According to r²SCAN+rVV10, a TaB2(10-11) [P6/mmm]/Ga2O3(0001) [R-3c] junction (remark: this method failed a lab check: work of separation) has a work of separation (WoS) of 1.24 J/m².